Relaxed structures from a DFT study of the etch step (*Ge)SiH3 + HCl(g) → *GeH + SiH3Cl(g) (HCl breaking the last Si-Ge back bond) on Ge(111), with one H on each top Ge atom

They can include metastable forms, forms that only their symmetry keeps from distorting, and reference structures, such as a clean host or a free molecule. Many lattices were held, and may come from another functional. Learned potentials proposed many of the starting structures, and made any amorphous part.

A slab (1 Cl, 54 Ge, 21 H and 1 Si atoms), relaxed in r2SCAN+rVV10 with the first 27 atoms held:
77
Lattice="11.9997 0 0 -5.9999 10.3921 0 0 0 27.5" pbc="T T F"
H 0 0 6
H 4 0 6
H 8 0 6
H -2 3.464 6
H 2 3.464 6
H 6 3.464 6
H -4 6.928 6
H 0 6.928 6
H 4 6.928 6
Ge 0 0 7.541
Ge 4 0 7.541
Ge 8 0 7.541
Ge -2 3.464 7.541
Ge 2 3.464 7.541
Ge 6 3.464 7.541
Ge -4 6.928 7.541
Ge 0 6.928 7.541
Ge 4 6.928 7.541
Ge 0 2.309 8.358
Ge 4 2.309 8.358
Ge 8 2.309 8.358
Ge -2 5.773 8.358
Ge 2 5.773 8.358
Ge 6 5.773 8.358
Ge -4 9.237 8.358
Ge 0 9.237 8.358
Ge 4 9.237 8.358
Ge -0.001 2.307 10.795
Ge 4 2.305 10.797
Ge 8.002 2.306 10.796
Ge -2 5.772 10.79
Ge 2.001 5.772 10.797
Ge 6 5.771 10.797
Ge -4.001 9.235 10.793
Ge 0 9.235 10.794
Ge 3.999 9.239 10.796
Ge 6.002 1.15 11.612
Ge 2 1.15 11.612
Ge 10.002 1.153 11.625
Ge -0.001 4.617 11.608
Ge 4.002 4.615 11.621
Ge 8.005 4.616 11.608
Ge -1.999 8.08 11.606
Ge 2.002 8.081 11.614
Ge 5.999 8.081 11.611
Ge -0.003 4.619 14.048
Ge 8.006 4.62 14.048
Ge -1.998 8.083 14.046
Ge 2.006 1.144 14.054
Ge 5.999 1.144 14.055
Ge 10.004 1.153 14.07
Ge 4.001 4.621 14.067
Ge 2.009 8.078 14.059
Ge 5.995 8.077 14.055
Ge -1.997 3.464 14.85
Ge 1.993 3.457 14.83
Ge 6.013 3.457 14.826
Ge -3.996 6.927 14.835
Ge 0.002 6.927 14.837
Ge -5.992 10.386 14.848
Ge 2.003 10.388 14.85
Ge 4.005 6.924 14.882
Ge -1.997 10.383 14.85
H 7.991 0.004 16.4
H -1.994 3.476 16.399
H 1.97 3.456 16.382
H 6.051 3.456 16.379
H -3.982 6.926 16.385
H -0.006 6.924 16.387
H -5.977 10.391 16.398
H -1.994 10.374 16.399
Si 4.026 6.945 17.262
H 4.068 3.299 17.565
H 4.046 8.354 17.726
H 5.236 6.244 17.764
H 2.817 6.266 17.793
Cl 4.019 2.636 18.66

A slab (1 Cl, 54 Ge, 21 H and 1 Si atoms), relaxed in r2SCAN+rVV10 with the first 27 atoms held:
77
Lattice="11.9997 0 0 -5.9999 10.3921 0 0 0 27.5" pbc="T T F"
H 0 0 6
H 4 0 6
H 8 0 6
H -2 3.464 6
H 2 3.464 6
H 6 3.464 6
H -4 6.928 6
H 0 6.928 6
H 4 6.928 6
Ge 0 0 7.541
Ge 4 0 7.541
Ge 8 0 7.541
Ge -2 3.464 7.541
Ge 2 3.464 7.541
Ge 6 3.464 7.541
Ge -4 6.928 7.541
Ge 0 6.928 7.541
Ge 4 6.928 7.541
Ge 0 2.309 8.358
Ge 4 2.309 8.358
Ge 8 2.309 8.358
Ge -2 5.773 8.358
Ge 2 5.773 8.358
Ge 6 5.773 8.358
Ge -4 9.237 8.358
Ge 0 9.237 8.358
Ge 4 9.237 8.358
Ge 0.001 2.31 10.794
Ge 4.003 2.31 10.792
Ge 8.004 2.31 10.794
Ge -1.998 5.772 10.793
Ge 2.002 5.773 10.795
Ge 6.006 5.777 10.799
Ge -4.001 9.234 10.797
Ge 0.001 9.237 10.791
Ge 4.007 9.238 10.799
Ge 2.004 1.154 11.605
Ge 6.005 1.153 11.605
Ge 10.003 1.155 11.617
Ge 0.003 4.619 11.613
Ge 4.006 4.619 11.612
Ge 8.005 4.617 11.616
Ge -1.996 8.08 11.608
Ge 2.004 8.084 11.605
Ge 6.003 8.081 11.639
Ge 2.01 1.155 14.045
Ge 6.005 1.151 14.045
Ge -1.992 8.082 14.049
Ge 2.003 8.083 14.045
Ge 10.005 1.159 14.059
Ge 0.003 4.619 14.057
Ge 4.009 4.613 14.057
Ge 8.006 4.617 14.06
Ge 6.007 8.082 14.093
Ge 0.01 0.014 14.843
Ge 2.006 3.461 14.836
Ge 6.01 3.453 14.841
Ge 0.009 6.929 14.841
Ge 3.994 6.921 14.837
Ge -1.992 10.389 14.836
Ge 2.006 10.39 14.836
Ge -1.995 3.464 14.852
Ge -3.98 6.923 14.853
H 0.018 0.064 16.392
H 6.017 3.421 16.387
H -1.991 3.466 16.402
H 2.01 3.451 16.386
H -3.934 6.91 16.402
H 0.019 6.931 16.392
H 3.945 6.912 16.379
H -1.994 10.386 16.387
H 2.001 10.386 16.387
H 6.005 8.253 17.465
Cl 5.918 5.572 18.523
Si 5.786 7.606 18.773
H 4.439 7.93 19.288
H 6.827 8.023 19.736

A slab (1 Cl, 54 Ge, 21 H and 1 Si atoms), relaxed in r2SCAN+rVV10 with the first 27 atoms held:
77
Lattice="11.9997 0 0 -5.9999 10.3921 0 0 0 27.5" pbc="T T F"
H 0 0 6
H 4 0 6
H 8 0 6
H -2 3.464 6
H 2 3.464 6
H 6 3.464 6
H -4 6.928 6
H 0 6.928 6
H 4 6.928 6
Ge 0 0 7.541
Ge 4 0 7.541
Ge 8 0 7.541
Ge -2 3.464 7.541
Ge 2 3.464 7.541
Ge 6 3.464 7.541
Ge -4 6.928 7.541
Ge 0 6.928 7.541
Ge 4 6.928 7.541
Ge 0 2.309 8.358
Ge 4 2.309 8.358
Ge 8 2.309 8.358
Ge -2 5.773 8.358
Ge 2 5.773 8.358
Ge 6 5.773 8.358
Ge -4 9.237 8.358
Ge 0 9.237 8.358
Ge 4 9.237 8.358
Ge 0.003 2.309 10.796
Ge 4 2.306 10.795
Ge 8.003 2.305 10.796
Ge -1.999 5.772 10.792
Ge 2.002 5.775 10.794
Ge 6 5.773 10.795
Ge -4 9.241 10.796
Ge 0.001 9.233 10.795
Ge 4.003 9.238 10.795
Ge 6.002 1.15 11.612
Ge 2.002 1.154 11.623
Ge 10.005 1.153 11.618
Ge 0.003 4.619 11.61
Ge 4.002 4.614 11.61
Ge 8.003 4.616 11.606
Ge -2.001 8.08 11.609
Ge 2.005 8.082 11.615
Ge 6.004 8.081 11.615
Ge 8.018 4.621 14.049
Ge 6.001 1.14 14.056
Ge 10.004 1.149 14.063
Ge 2.003 1.152 14.069
Ge 0.004 4.616 14.051
Ge 3.994 4.621 14.053
Ge -1.994 8.081 14.051
Ge 2.01 8.074 14.06
Ge 5.998 8.075 14.059
Ge -1.99 3.459 14.846
Ge 6.012 3.463 14.803
Ge -3.992 6.928 14.842
Ge 0.005 6.924 14.84
Ge 1.998 3.463 14.851
Ge 4.007 6.92 14.876
Ge -5.995 10.384 14.853
Ge -1.998 10.384 14.855
Ge 2.006 10.384 14.85
H -1.99 3.466 16.395
H 1.988 3.477 16.397
H 6.058 3.476 16.365
H -3.984 6.922 16.392
H -0.001 6.921 16.39
H -5.994 10.383 16.402
H -1.985 10.37 16.403
H 2.003 10.386 16.4
Si 4.02 6.849 17.254
H 4.885 2.927 17.578
H 5.158 6.01 17.708
H 2.75 6.258 17.742
H 4.174 8.22 17.803
Cl 4.069 2.524 18.492

A slab (1 Cl, 54 Ge, 21 H and 1 Si atoms), relaxed in r2SCAN+rVV10 with the first 27 atoms held:
77
Lattice="11.9997 0 0 -5.9999 10.3921 0 0 0 27.5" pbc="T T F"
H 0 0 6
H 4 0 6
H 8 0 6
H -2 3.464 6
H 2 3.464 6
H 6 3.464 6
H -4 6.928 6
H 0 6.928 6
H 4 6.928 6
Ge 0 0 7.541
Ge 4 0 7.541
Ge 8 0 7.541
Ge -2 3.464 7.541
Ge 2 3.464 7.541
Ge 6 3.464 7.541
Ge -4 6.928 7.541
Ge 0 6.928 7.541
Ge 4 6.928 7.541
Ge 0 2.309 8.358
Ge 4 2.309 8.358
Ge 8 2.309 8.358
Ge -2 5.773 8.358
Ge 2 5.773 8.358
Ge 6 5.773 8.358
Ge -4 9.237 8.358
Ge 0 9.237 8.358
Ge 4 9.237 8.358
Ge 0.003 2.308 10.792
Ge 4.001 2.313 10.796
Ge 8 2.307 10.796
Ge -1.999 5.771 10.795
Ge 2.004 5.775 10.795
Ge 6.002 5.775 10.797
Ge -3.999 9.241 10.795
Ge 0.001 9.242 10.793
Ge 4.005 9.238 10.794
Ge 2.005 1.157 11.615
Ge 5.999 1.156 11.621
Ge 10.005 1.155 11.612
Ge 0.006 4.616 11.607
Ge 4.004 4.621 11.619
Ge 8.002 4.616 11.613
Ge -1.997 8.083 11.608
Ge 2.002 8.086 11.604
Ge 6.005 8.083 11.617
Ge 0.004 4.603 14.048
Ge 2.017 8.087 14.046
Ge 2.009 1.154 14.057
Ge 6.006 1.154 14.066
Ge 10.007 1.155 14.053
Ge 4.004 4.626 14.063
Ge 8.002 4.619 14.056
Ge -2.001 8.09 14.054
Ge 6 8.084 14.061
Ge 0.007 0.004 14.846
Ge 8.012 0.001 14.845
Ge -1.999 3.462 14.845
Ge 2.008 3.461 14.848
Ge -3.995 6.927 14.843
Ge 0.009 6.92 14.802
Ge 4.007 0.002 14.856
Ge 6.004 3.465 14.852
Ge 4.005 6.93 14.872
H 0.011 0.008 16.396
H 8.035 0.003 16.392
H -1.988 3.461 16.395
H 2.003 3.455 16.399
H 6.012 3.463 16.403
H -3.988 6.924 16.394
H 0.006 6.871 16.364
H -2.004 10.387 16.403
Si 3.948 6.958 17.248
H 0.135 8.147 17.524
H 2.677 6.345 17.713
H 4.022 8.359 17.729
H 5.091 6.184 17.794
Cl 0.191 9.041 18.455
